{"formula": "restructured surface of fluorine-containing amorphous HfO₂ following uptake of 3.3 HF per nm²", "case": "surface unit cell of 1.20 nm²", "xc": "r2SCAN+rVV10", "remark": "a rebuilt layer, which a real surface needn't reach; one patch of a glass that a learned potential made", "mean Bader charge (added F bonded to 2 Hf, with at least one of those over 0.6 Å above it) [e]": -0.77, "mean F-Hf bond length (added F bonded to 2 Hf, with at least one of those over 0.6 Å above it) [Å]": 2.159}
{"formula": "Si(111):H, one H on each top Si atom, after substituting Br for 5.2 H per nm²", "case": "surface unit cell of 1.15 nm²", "xc": "r2SCAN+rVV10", "mean Bader charge (added Br bonded to 1 Si) [e]": -0.67, "mean Br-Si bond length (added Br bonded to 1 Si) [Å]": 2.237}
{"formula": "NH₂/NH-terminated β-Si₃N₄(0001) (6.0/6.0 per nm²) after swapping 4.0 NH₂ per nm² for Cl", "case": "surface unit cell of 1.50 nm²", "xc": "r2SCAN+rVV10", "mean Bader charge (added Cl bonded to 1 Si) [e]": -0.80, "mean Cl-Si bond length (added Cl bonded to 1 Si) [Å]": 2.084}
{"formula": "initially bare AlN(10-10) surface at HBr coverage of 3.2 nm⁻²", "case": "surface unit cell of 0.93 nm²", "xc": "r2SCAN+rVV10", "mean Bader charge (added H bonded to 1 N) [e]": 0.39, "mean H-N bond length (added H bonded to 1 N) [Å]": 1.024}
{"formula": "initially bare amorphous Al₂O₃ surface at an adsorbed HF coverage of 9.9 nm⁻²", "case": "surface unit cell of 1.11 nm²", "xc": "r2SCAN+rVV10", "remark": "a rebuilt layer, which a real surface needn't reach; one patch of a glass that a learned potential made; the slab may be too thin", "mean Bader charge (added F bonded to 1 Al) [e]": -0.88, "mean F-Al bond length (added F bonded to 1 Al) [Å]": 1.687}
{"formula": "originally bare (10-10) face of wurtzite-type ZnO after uptake of 3.0 HBr molecules per square nanometer", "case": "surface unit cell of 1.34 nm²", "xc": "r2SCAN+rVV10", "mean Bader charge (added Br bonded to 2 Zn) [e]": -0.57, "mean Br-Zn bond length (added Br bonded to 2 Zn) [Å]": 2.518}
{"formula": "F-adsorbed Al(111) (θ = 4.8 F/nm², initially adsorbate-free surface)", "case": "surface unit cell of 0.83 nm²", "xc": "r2SCAN+rVV10", "remark": "a rebuilt layer, which a real surface needn't reach", "mean Bader charge (added F bonded to 2 Al, with at least one of those over 0.6 Å above it) [e]": -0.95, "mean F-Al bond length (added F bonded to 2 Al, with at least one of those over 0.6 Å above it) [Å]": 1.869}
{"formula": "Si0.5Ge0.5(100), with OH on each dimer's Si and H on its Ge, on alternate sides of the row, after replacing 0.8 OH per nm² by Cl", "case": "surface unit cell of 1.23 nm²", "xc": "r2SCAN+rVV10", "remark": "one random arrangement of the alloy", "mean Bader charge (added Cl bonded to 1 Ge) [e]": -0.61, "mean Cl-Ge bond length (added Cl bonded to 1 Ge) [Å]": 2.244}
{"formula": "Cl-adsorbed NiAl(110) (θ = 1.1 Cl/nm², initially adsorbate-free surface)", "case": "surface unit cell of 0.92 nm²", "xc": "r2SCAN+rVV10", "mean Bader charge (added Cl bonded to 1 Al and 2 Ni) [e]": -0.73, "mean Cl-Ni bond length (added Cl bonded to 1 Al and 2 Ni) [Å]": 2.442, "mean Cl-Al bond length (added Cl bonded to 1 Al and 2 Ni) [Å]": 2.317}
{"formula": "HBr-adsorbed β-Ga₂O₃(010) (rearranged, initially clean, 2.9 molecules/nm²)", "case": "surface unit cell of 1.37 nm²", "xc": "r2SCAN+rVV10", "mean Bader charge (added Br bonded to 1 Ga) [e]": -0.54, "mean Br-Ga bond length (added Br bonded to 1 Ga) [Å]": 2.306}
{"formula": "initially bare Ni(111), after adsorbing 9.6 H per nm²", "case": "0.62 nm² cell", "xc": "r2SCAN+rVV10", "remark": "its electronic state is in doubt", "mean Bader charge (added H bonded to 3 Ni, in an hcp hollow) [e]": -0.26, "mean H-Ni bond length (added H bonded to 3 Ni, in an hcp hollow) [Å]": 1.691}
{"formula": "Cl-adsorbed Pt(110) (θ = 1.1 Cl/nm², initially adsorbate-free surface)", "case": "surface unit cell of 0.87 nm²", "xc": "r2SCAN+rVV10", "remark": "its electronic state is in doubt; r2SCAN+rVV10's magnetism here may be an artefact", "mean Bader charge (added Cl bonded to 2 Pt) [e]": -0.34, "mean Cl-Pt bond length (added Cl bonded to 2 Pt) [Å]": 2.374}